At the r2SCAN meta-GGA level, a (301)-oriented La3IrSn surface (space group Pnma) shows a surface energy γ of 0.83 J/m2.